At the r²SCAN on r²SCAN+rVV10 geometries level, the reaction Si-N + HBr → Si-Br + H-N of one molecule with one Si-N bond in a-SiCN:H (39 at.% H, Si36N22C28H54) (at one 1.76 Å bond between the attacked Si (bonded to 1 H, 1 N, 2 C) and the leaving N (bonded to 3 Si, at 112° and 128° to the bond), selected for its low transition state) (remark: barely checked against measurements; the glass is a bond-switching model; probably about 0.2 eV too low, to judge by coupled cluster on molecules; a higher saddle may lie on the way) shows a reaction barrier measured from the free molecule and the empty glass of 0.52 eV. At the HSE06-D3(BJ)//r²SCAN+rVV10 with a ωB97M-V cluster correction level, the etch step (*Si)2SiCl2 + Cl(g) → (*Si)SiCl3 + *Si• (Cl• breaking the Si-Si back bond; once the site has reacted with 1 Cl2) on Si(100)-(2×1):Cl with one Cl on each dimer atom (cell area 1.18 nm²) (remark: r2SCAN+rVV10 missed its lab check on barriers; includes the strain of a crowded layer; semilocal DFT tends to lower or remove radicals' barriers; the path was followed in a higher electronic state; the saddle may be that of another motion; without the halogen atom's spin-orbit coupling) shows a transition-state energy vs. reactants at infinite separation of -0.12 eV. At the ωB97M-V//r²SCAN+rVV10 level, the reaction O-[C3H9Si]* + MoO2Cl2 → O-MoOCl2(O[C3H9Si])* at a full inhibitor layer of (dimethylamino)trimethylsilane (bound by SiMe3(NMe2) + H* → SiC3H9* + C2H7N; 2.7 per nm²), less one molecule per cell, on amorphous MoO3 with 4.1 OH/nm² (model of the native oxide on Mo) (supercell area of 1.46 nm²) (remark: not checked against measurements; from a constrained structure, not a true saddle; one patch of a glass that a learned potential made) shows an E_TS − E(separated reactants) of 1.47 eV and an E_TS − E_IS, with the adsorbed state as initial state (IS) of 2.43 eV. According to rev-vdW-DF2//r²SCAN+rVV10, the reaction Ru(tmm)(CO)3 → C7H5O3Ru* + H* (by C-H scission; Ru(tmm)(CO)3 = tricarbonyl(trimethylenemethane)ruthenium) at a full inhibitor layer of 3-hexyne (bound by hexyne → C6H9* + ½ H2; 3.4 per nm²) on W(110) (clean surface) (supercell area of 1.48 nm²) (remark: not checked against measurements; the top may be a constrained point on the way into the layer) has an E_TS − E(separated reactants) of 2.87 eV, an E_TS − E_IS, with the adsorbed state as initial state (IS) of 3.28 eV and an increase in TS energy caused by the inhibitor, relative to the uninhibited surface, each at its best site of 7.87 eV. At the optB88-vdW//r²SCAN+rVV10 level, the reaction O-[C4H12NSi]* + Ti(NMe2)4 → O-Ti(NMe2)3* + [C4H12NSi]NMe2 (Ti(NMe2)4 = tetrakis(dimethylamido)titanium) at a full inhibitor layer of bis(dimethylamino)dimethylsilane (bound by SiMe2(NMe2)2 + H* → SiC4H12N* + C2H7N; 2.1 per nm²) on a-SiO2 slab with 4.1 surface OH per nm² (supercell area of 1.45 nm²) (remark: not checked against measurements; an unconfirmed saddle; one patch of a glass that a learned potential made; the slab has a lower form) shows an E_TS − E(separated reactants) of 1.23 eV and an E_TS − E_IS, with the adsorbed state as initial state (IS) of 2.21 eV. At the ωB97M-V//r²SCAN+rVV10 level, the reaction [CH3O3S]* + HfCp(NMe2)3 → NMe2* + [CH3O3S]Hf(C5H5)(NMe2)2* (HfCp(NMe2)3 = (cyclopentadienyl)tris(dimethylamido)hafnium) at a full inhibitor layer of methanesulfonic acid (bound by MeSO3H + OH* → CH3SO3* + H2O; 4.2 per nm²) on a-HfO2 slab with 6.7 surface OH per nm² (supercell area of 1.19 nm²) (remark: not checked against measurements; from a constrained structure, not a true saddle; one patch of a glass that a learned potential made) shows an E_TS − E(separated reactants) of 1.09 eV and an E_TS − E_IS, with the adsorbed state as initial state (IS) of 1.98 eV. According to HSE06-D3(BJ)//r²SCAN+rVV10, the reaction O-H* + MoCl5 → O-MoCl4* + HCl at a full inhibitor layer of butylphosphonic acid (bound by BuPO3H2 + OH* → PC4H10O3* + H2O; 5.6 per nm²), less one molecule per cell, on Cu2O(100) with 5.6 bridging OH/nm² (model of native copper oxide) (supercell area of 1.43 nm²) (remark: not checked against measurements; a higher saddle may lie on the way; a surface atom is drawn up, over an unknown barrier; an unconfirmed saddle; the reference layer relaxed to a lower form) has an E_TS − E(separated reactants) of -0.13 eV and an increase in TS energy caused by the inhibitor, relative to the uninhibited surface, each at its best site of 1.87 eV. According to PBE0-D3(BJ) on r²SCAN+rVV10 geometries, the reaction Si-Si + HF → Si-F + H-Si of one molecule with one Si-Si bond in non-crystalline SiOₓ of composition x = 1.75 (Si40O70 cell) (at one 2.35 Å bond picked for a low product, with the attacked Si bonded to 3 O and 1 Si, and the leaving Si to 3 O and 1 Si at angles of 106°, 111° and 113° to the bond) (remark: barely checked against measurements; the glass is a bond-switching model; other bonds change too; probably about 0.2 eV too low, to judge by coupled cluster on molecules) has a reaction barrier measured from the free molecule and the empty glass of 1.41 eV and a reaction barrier measured from the molecule's most stable state beside the bond of 1.81 eV.